First-principles data

Within r²SCAN, Ga3AuO6 (No. 10) is found to have a mean atomic volume of 13.6 Å³ per atom.